Simulation summary

Rh2Ni2AsP (space group P4mm) by MS1 => average DOS within approximately ±0.4 eV of the Fermi level 0.199 states/eV per atom
Au3AgSn3 (space group R-3), (10-11) surface, 12.9 Å film by r2SCAN+SOC (remark: doubtful: it includes the strain energy of another functional's geometry) => γ_surf 0.59 J m⁻²